Within PBE, B2 TiRu [Pm-3m, #221] (+2.4% strain along the [110] axis, no transverse cell relaxation) (remark: without LO-TO splitting) is found to have a highest optical phonon frequency at Γ of 214 cm⁻¹. TaCu [C2/m, #12] was studied in ADP (force field) (remark: doubtful: it relaxed to a cell whose proportions differ from the given one's by over 8%; without LO-TO splitting), where its highest optical phonon frequency at Γ equals 313 cm⁻¹.